{"compound": "gas-phase dissociation c-C5H10 → C5H9 (SMILES [CH]1CCCC1) + H", "system": "parent molecule: cyclopentane", "method": "CCSD(T)//ωB97X-D3(BJ)", "remark": "not checked against measurements", "BDE(0 K) [eV]": 4.09}
{"compound": "the aqueous equilibrium [Zr(HPO4)(OH)2(H2O)3] + H3PO4 ⇌ [Zr(HPO4)(H2PO4)(OH)(H2O)4]", "system": "ligand, in any protonation state: phosphate", "method": "PBE0-D3(BJ)/SMD//B3LYP-D4 with no outer waters", "remark": "not checked against measurements, and ωB97M-V/SMD's mean absolute error on binding constants is 8.1 log units", "logarithm of the equilibrium constant (log_10 K) at 25 °C": 8.1}
{"compound": "β-trisilicon tetranitride", "system": "vacancy–titanium defect pair (VN–TiSi), charge -2, spin 1/2, on the N site with 3 Si at a mean 1.74 Å, about Cs symmetry, nucleus: Ti with 3 N at 2.00 to 2.02 Å, part of the defect and with the most spin", "method": "PBEsol on HSE06 geometries", "remark": "not checked against measurements", "C_Q(⁴⁷Ti) [MHz]": 47.3}
{"compound": "elementary step *Al(N(CH₃)₃) → *Al + *N(CH₃)₃ on the Al termination of Al₃Ta(110)", "method": "optB88-vdW//rev-vdW-DF2", "remark": "this method puts whole depositions too far uphill", "reaction energy E_rxn, non-interacting separate adsorbates [eV]": -0.47}
{"compound": "orthorhombic LaPd", "space_group": "Cmcm", "system": "cell edges ordered a < c < b", "method": "RPBE + Boltzmann transport with electron-phonon scattering", "remark": "the same calculation in r2SCAN missed its lab check on Hall coefficients for a constant mean free path", "weak-field ordinary Hall coefficient at 295 K with the magnetic field along the a axis [×10⁻¹⁰ m³/C]": -0.981, "ordinary R_H at 295 K (H ∥ b, low-field limit, negative if electron-like) [×10⁻¹⁰ m³/C]": 1.04, "295 K low-field ordinary Hall coefficient (B along c, electrons negative, holes positive) [×10⁻¹⁰ m³/C]": -0.595, "direction-averaged ordinary low-field Hall coefficient R_H at 295 K (negative for electrons) [×10⁻¹⁰ m³/C]": -0.179, "phonon-limited Hall mobility at 295 K from direction-averaged transport coefficients [cm² V⁻¹ s⁻¹]": 0.89}
{"compound": "amorphous InGaZnO4 (cooled at 270 K/ps)", "system": "In atom (bonded to 6 O; 3.69 Å from the defect) at interstitial H (charge -1; as H on metal; nearest metals Ga at 1.6 Å, Zn at 2.5 Å, Zn at 2.8 Å, Ga at 3.1 Å and Ga at 3.2 Å)", "method": "r2SCAN", "remark": "such values missed their lab check, which had only other elements; a learned potential made the glass; usually not the lowest form at this charge; the sign means little, as η is near 1", "quadrupole coupling constant C_Q of ¹¹⁵In [MHz]": 163, "η_Q": 0.90}
{"compound": "wz-AlN with Zr and compensating vacancies on 6.25% and 2.08% of the cation lattice sites, respectively", "system": "(0001) film, -1% epitaxial strain, one Al₄₄Zr₃N₄₈ SQS supercell", "method": "r2SCAN", "remark": "the same calculation in r2SCAN+rVV10 missed its lab check", "electromechanical coupling factor kt² [%]": 10.2}
{"compound": "diamond (carbon)", "system": "molybdenum substitutional (MoC), 1 × 10²⁰ cm⁻³ defects in the -1 charge state, 1 unpaired electron each, excluding scattering by free carriers", "method": "HSE06 (partly with r2SCAN force constants) + T-matrix and Boltzmann transport", "remark": "the same calculation in r2SCAN missed its lab check on dopants that give free carriers; leaves out scattering by the defect's spin or reorientation; rough, as its electronic state depends on the k-points; the force constants are rough", "drop in κ_lat at T = 300 K [%]": 81, "increase in inverse thermal conductivity at 300 K [m K/kW]": 1.6}
{"compound": "Co substituting for Ru at the metastable form of the coincidence interface of RuAl(110) with O-terminated α-quartz SiO2(0001)", "system": "1 solute per 1.26 nm², 10:6 surface unit cell match, twist angle 0°, SiO₂ strain 1.1% and -1%", "method": "r2SCAN", "remark": "not checked against measurements; an idealized interface, with no sites tried inside the SiO2; the partner has distorted; the clean interface may be only metastable; the host has moments that may be an artifact; the interface was relaxed in a higher electronic state; the conductor would break within itself first; the fracture surfaces are metastable; the bare oxygen-rich face may have a lower form", "surface segregation energy of a substitutional solute from bulk RuAl onto the RuAl fracture surface (< 0 when bound) [eV]": -0.85}
{"compound": "18-cation-layer unsupported (110) slab of anatase TiO₂ (space group I41/amd)", "system": "pristine surface", "method": "HSE06 on r2SCAN+rVV10 geometries", "remark": "not checked against measurements; the k-mesh can miss a band edge", "ionization energy averaged over both surfaces [eV]": 7.99, "electron affinity referenced to the mean vacuum level of the two surfaces [eV]": 4.24, "calculated VBM–CBM gap (counting any surface states) [eV]": 3.74}
{"compound": "monoclinic hafnium(IV) oxide", "system": "selenium incorporated on the oxygen sublattice (SeO), charge +2, on the O site with 3 Hf at 2.04 to 2.14 Å, atom: O with 1 Se at 1.92 Å and 3 Hf at 2.13 to 2.25 Å, 1.9 Å from the defect", "method": "r2SCAN", "ground-state q_Bader(O) [e]": -1.16, "shift in the QTAIM atomic charge of O from its value in the defect-free crystal [e]": 0.13}
{"compound": "polar orthorhombic (Pca21) Hf0.5Zr0.5O2 with Sc on 6.25% of the cation sites and compensating vacancies on 1.56% of the O sites", "system": "(001) film at +3% biaxial strain, one quasi-random Hf15Zr15Sc2O63 cell, uniform polarization reversal with oxygen crossing the cation planes, through Pbcm", "method": "r2SCAN", "remark": "the same calculation in r2SCAN+rVV10 missed its lab check; real films switch at far lower fields", "theoretical intrinsic coercivity from the steepest slope of the polarization-reversal path, forward [MV/cm]": 17.2, "intrinsic switching field from the maximum slope of the energy path, backward [MV/cm]": 16.8}
{"compound": "bare α-Al₂O₃ (0001) substrate", "system": "Cl atom (in Cl3Si; bonded to Si, and to Al of the surface) of reacted SiCl4 (split into Cl3Si (on Al and O) and Cl (on Al)), at a coverage of 0.73/nm²", "method": "HSE06 ΔSCF on r2SCAN+rVV10 geometries", "remark": "not checked against measurements; other products may be lower", "Cl 2p3/2 CLS vs. Si-bonded Cl in gas-phase SiCl₄ [eV]": -0.87}
{"compound": "hydrogen interstitial defect in a-In-Ga-O, In/Ga = 1/1", "system": "mean over samples", "method": "HSE06", "remark": "a learned potential made the glass; not checked against measurements; the RPA puts such levels lower in energy; some of its traps are shallow in r2SCAN, and may ionise in a larger cell", "thermodynamic (+1/-1) level measured downwards from the conduction band minimum, with the site optimized separately for each charge state [eV]": -0.70}
{"compound": "Hf(NEtMe)4 adsorbed on amorphous SiO2 with 2.1 OSiMe3 and 2.1 OH per nm²", "system": "coverage 0.69 per nm², intact", "method": "RPBE-D3//r2SCAN+rVV10", "remark": "not checked against measurements; one small patch, and a learned potential made the glass; the surface is metastable, as it has a lower form", "E_slab+ads − E_slab − E_ads,free [eV]": -0.90}
{"compound": "4H-carborundum", "space_group": "P6₃mc", "system": "platinum at an interstitial site (Ptᵢ), total spin moment of 1 μB in the +1 charge state and 0 μB in the 0 charge state", "method": "HSE06", "remark": "such barriers missed their lab check, and real ones can be far lower", "E_b,n (classical, CC diagram, q = +1 before capture) [eV]": 0.93, "Marcus activation energy for electron capture by the defect in charge state +1 [eV]": 1.10, "E_b,p (classical, CC diagram, q = 0 before capture) [eV]": 0.56, "Marcus barrier for hole capture in charge state 0 [eV]": 0.12}